DFT results

Crystal	Case	Functional	Remark	Result
amorphous SiO2 with 4.1 OH per nm²	bis(ethylcyclopentadienyl)ruthenium adsorbed on a full inhibitor layer of (dimethylamino)dimethyl(3,3,3-trifluoropropyl)silane (bound by SiMe2(C2H4CF3)(NMe2) + H* → SiC5H10F3* + C2H7N; 2.1 per nm²), less one molecule per cell,, 1.45 nm² cell	transition-state theory on optB88-vdW//r²SCAN+rVV10	not checked against measurements; one patch of a glass that a learned potential made; the slab has a lower form; with estimated vibrations	Arrhenius desorption activation energy of the intact molecule at 250 °C 1.36 eV; base-10 logarithm of the rate constant for desorption of the intact molecule in s⁻¹ at 150 °C 2.0; base-10 logarithm of the rate constant for desorption of the intact molecule in s⁻¹ at 250 °C 5.2; base-10 logarithm of the rate constant for desorption of the intact molecule in s⁻¹ at 350 °C 7.2
unpassivated (111)-oriented CoSi₂ with a terminal Si-Co-Si trilayer	MoO2Cl2 adsorbed on a full inhibitor layer of (dimethylamino)trimethylsilane (bound by SiMe3(NMe2) → SiC5H14N* + H*; 2.7 per nm²), less one molecule per cell,, in-plane cell area 1.10 nm²	transition-state theory on r²SCAN+rVV10	not checked against measurements; with estimated vibrations	Arrhenius desorption activation energy of the intact molecule at 400 °C 2.72 eV; log10 of the prefactor of molecular desorption in s⁻¹ at 400 °C 19.3; base-10 logarithm of the rate constant for desorption of the intact molecule in s⁻¹ at 250 °C -7.0; base-10 logarithm of the rate constant for desorption of the intact molecule in s⁻¹ at 400 °C -1.1; base-10 logarithm of the rate constant for desorption of the intact molecule in s⁻¹ at 550 °C 2.6
amorphous Si3N4 with 4.3 NH2 and 4.3 NH per nm²	Si(NCO)4 adsorbed, 1.16 nm² cell	transition-state theory on ωB97M-V//r²SCAN+rVV10	not checked against measurements; one patch of a glass that a learned potential made; the slab has a lower form	Arrhenius desorption activation energy of the intact molecule at 250 °C 0.97 eV; base-10 logarithm of the rate constant for desorption of the intact molecule in s⁻¹ at 150 °C 7.9; base-10 logarithm of the rate constant for desorption of the intact molecule in s⁻¹ at 250 °C 10.1; base-10 logarithm of the rate constant for desorption of the intact molecule in s⁻¹ at 350 °C 11.6; base-10 logarithm of the rate constant for desorption of the intact molecule in s⁻¹ at 450 °C 12.7
bare Cu(111)	H2O adsorbed on a full inhibitor layer of isopropanol (bound by iPrOH → C3H7O* + ½ H2; 3.4 per nm²), 1.48 nm² cell	transition-state theory on optB88-vdW//r²SCAN+rVV10	r2SCAN+rVV10 missed its lab check on layers' densities and losses	Arrhenius desorption activation energy of the intact molecule at 250 °C 0.25 eV; base-10 logarithm of the rate constant for desorption of the intact molecule in s⁻¹ at 150 °C 11.1; base-10 logarithm of the rate constant for desorption of the intact molecule in s⁻¹ at 250 °C 11.7; base-10 logarithm of the rate constant for desorption of the intact molecule in s⁻¹ at 350 °C 12.0; base-10 logarithm of the rate constant for desorption of the intact molecule in s⁻¹ at 450 °C 12.3
amorphous HfO₂ with 6.7×10¹⁴ OH/cm²	HfCl4 adsorbed on a full inhibitor layer of phenylphosphonic acid (bound by PhPO3H2 + OH* → PC6H5O3* + H* + H2O; 3.3 per nm²), in-plane cell area 1.19 nm²	transition-state theory on rev-vdW-DF2//r²SCAN+rVV10	not checked against measurements; it binds more strongly between the inhibitors; one patch of a glass that a learned potential made; rates may be too high at low temperature; with estimated vibrations	Arrhenius desorption activation energy of the intact molecule at 250 °C 0.84 eV; base-10 logarithm of the rate constant for desorption of the intact molecule in s⁻¹ at 150 °C 8.8; base-10 logarithm of the rate constant for desorption of the intact molecule in s⁻¹ at 250 °C 10.7; base-10 logarithm of the rate constant for desorption of the intact molecule in s⁻¹ at 350 °C 12.0
bare Mo(110) surface	tris(tert-butoxy)(hydroxy)silane adsorbed on a full inhibitor layer of aniline (bound by aniline → C6H6N* + ½ H2; 2.6 per nm²), in-plane cell area 1.54 nm²	transition-state theory on r²SCAN+rVV10	not checked against measurements; with estimated vibrations	Arrhenius desorption activation energy of the intact molecule at 250 °C 0.89 eV; log10 of the prefactor of molecular desorption in s⁻¹ at 250 °C 19.7; base-10 logarithm of the rate constant for desorption of the intact molecule in s⁻¹ at 150 °C 9.0; base-10 logarithm of the rate constant for desorption of the intact molecule in s⁻¹ at 250 °C 11.1; base-10 logarithm of the rate constant for desorption of the intact molecule in s⁻¹ at 350 °C 12.4
bare Ru(0001) surface	HfCl4 adsorbed on a full inhibitor layer of p-toluidine (bound by toluidine → C7H8N* + ½ H2; 1.9 per nm²), less one molecule per cell,, in-plane cell area 1.57 nm²	transition-state theory on optB88-vdW//r²SCAN+rVV10	not checked against measurements; with estimated vibrations	Arrhenius desorption activation energy of the intact molecule at 250 °C 2.58 eV; base-10 logarithm of the rate constant for desorption of the intact molecule in s⁻¹ at 150 °C -13.2; base-10 logarithm of the rate constant for desorption of the intact molecule in s⁻¹ at 250 °C -7.3; base-10 logarithm of the rate constant for desorption of the intact molecule in s⁻¹ at 350 °C -3.3
amorphous TiO₂ with 4.1×10¹⁴ OH/cm²	TiCl4 adsorbed on a full inhibitor layer of acetylacetone (enol) (bound by Hacac + OH* → C5H7O2* + H2O; 2.0 per nm²), in-plane cell area 1.46 nm²	transition-state theory on r²SCAN+rVV10	not checked against measurements; one patch of a glass that a learned potential made; with estimated vibrations	Arrhenius desorption activation energy of the intact molecule at 250 °C 1.18 eV; log10 of the prefactor of molecular desorption in s⁻¹ at 250 °C 17.6; base-10 logarithm of the rate constant for desorption of the intact molecule in s⁻¹ at 150 °C 3.5; base-10 logarithm of the rate constant for desorption of the intact molecule in s⁻¹ at 250 °C 6.2; base-10 logarithm of the rate constant for desorption of the intact molecule in s⁻¹ at 350 °C 8.0
clean (100) surface of TiN	Mo(CO)6 adsorbed on a full inhibitor layer of 1,3-dimethylimidazol-2-ylidene (bound by IMe → C5H7N2* + ½ H2; 3.4 per nm²), less one molecule per cell,, in-plane cell area 1.78 nm²	transition-state theory on rev-vdW-DF2//r²SCAN+rVV10	not checked against measurements; with estimated vibrations	Arrhenius desorption activation energy of the intact molecule at 250 °C 0.75 eV; base-10 logarithm of the rate constant for desorption of the intact molecule in s⁻¹ at 150 °C 10.0; base-10 logarithm of the rate constant for desorption of the intact molecule in s⁻¹ at 250 °C 11.7; base-10 logarithm of the rate constant for desorption of the intact molecule in s⁻¹ at 350 °C 12.8
amorphous Al₂O₃ with 7.2×10¹⁴ OH/cm²	diethylzinc adsorbed on a full inhibitor layer of (dimethylamino)trimethylsilane (bound by SiMe3(NMe2) + H* → SiC3H9* + C2H7N; 2.7 per nm²), in-plane cell area 1.11 nm²	transition-state theory on optB88-vdW//r²SCAN+rVV10	not checked against measurements; one patch of a glass that a learned potential made; the slab has a lower form; with estimated vibrations	Arrhenius desorption activation energy of the intact molecule at 250 °C 0.77 eV; base-10 logarithm of the rate constant for desorption of the intact molecule in s⁻¹ at 150 °C 7.8; base-10 logarithm of the rate constant for desorption of the intact molecule in s⁻¹ at 250 °C 9.6; base-10 logarithm of the rate constant for desorption of the intact molecule in s⁻¹ at 350 °C 10.7
bare cubic-phase TaN(100) with a distortion	MoCl5 adsorbed on a full inhibitor layer of 3-hexyne (bound by hexyne → C6H9* + ½ H2; 3.2 per nm²), less one molecule per cell,, in-plane cell area 1.54 nm²	transition-state theory on optB88-vdW//r²SCAN+rVV10	not checked against measurements; its electronic state is in doubt; the ideal slab's distortion is peculiar to this cell; with estimated vibrations	Arrhenius desorption activation energy of the intact molecule at 400 °C 5.82 eV; base-10 logarithm of the rate constant for desorption of the intact molecule in s⁻¹ at 250 °C -36.5; base-10 logarithm of the rate constant for desorption of the intact molecule in s⁻¹ at 400 °C -24.0; base-10 logarithm of the rate constant for desorption of the intact molecule in s⁻¹ at 550 °C -16.0
amorphous WO₃ with 4.1 OH/nm² (model of the native oxide on W)	dicarbonyl(methylcyclopentadienyl)(nitrosyl)molybdenum adsorbed, in-plane cell area 1.46 nm²	transition-state theory on HSE06-D3(BJ)//r²SCAN+rVV10	not checked against measurements; one patch of a glass that a learned potential made	Arrhenius desorption activation energy of the intact molecule at 250 °C 0.64 eV; base-10 logarithm of the rate constant for desorption of the intact molecule in s⁻¹ at 150 °C 10.3; base-10 logarithm of the rate constant for desorption of the intact molecule in s⁻¹ at 250 °C 11.8; base-10 logarithm of the rate constant for desorption of the intact molecule in s⁻¹ at 350 °C 12.8
bare W(110)	tris(cyclopentadienyl)lanthanum adsorbed on a full inhibitor layer of butanethiol (bound by BuSH → C4H9S* + ½ H2; 6.1 per nm²), 1.48 nm² cell	transition-state theory on optB88-vdW//r²SCAN+rVV10	not checked against measurements; with estimated vibrations	Arrhenius desorption activation energy of the intact molecule at 250 °C 0.70 eV; base-10 logarithm of the rate constant for desorption of the intact molecule in s⁻¹ at 150 °C 9.2; base-10 logarithm of the rate constant for desorption of the intact molecule in s⁻¹ at 250 °C 10.8; base-10 logarithm of the rate constant for desorption of the intact molecule in s⁻¹ at 350 °C 11.9